Calculated properties

Ti6Ni7Al16 [Fm-3m] by DFT-r2SCAN -> enthalpy of formation -0.60 eV atom⁻¹
CrS (chromous sulfide) [I4/m, tetragonal] by DFT-HSE06 -> theoretical smallest direct band-gap energy Eg,dir 0.53 eV
CsCuZn2Se3 [Ama2, orthorhombic] by a calculation of effective masses (r²SCAN on HSE06's structure, without spin-orbit coupling) -> mean hole effective mass mh* 0.50 mₑ, effective hole mass mh* along the direction of smallest mass 0.18 mₑ, maximum eigenvalue of the hole effective-mass tensor 12.72 mₑ, hole density-of-states effective mass 1.57 mₑ, splitting between the top two valence bands at the VBM 0.45 eV, smallest energy separation to the next band among states near the valence band maximum 0.36 eV
CaHfN2 [R-3m, rhombohedral] by DFT-HSE06 -> theoretical E_gap 1.44 eV